| Crystal | Symmetry | System | Theory | Remark | Result |
|---|---|---|---|---|---|
| barium palladium antimonide BaPd2Sb2 | I4/mmm, no. 139 | uniaxial [100] strain of +2.4% | HSE | - | calculated electronic band gap 0.00 eV |
| tin magnesium oxide Sn2MgO3 | Pmn2_1, no. 31 | biaxially strained by +2% in the (001) plane | r²SCAN | doubtful | refractive index n (λ = 589 nm) 2.911 |
| indium bismuth selenide InBiSe2 | R3m, no. 160 | uniaxial [1-100] strain of +1.5% | TASK | - | electron band mass 0.28 m_0 |
| Mn-Fe-Al compound MnFe2Al | F-43m, no. 216 | - | r²SCAN | not the ground state | enthalpy of formation -0.19 eV per atom |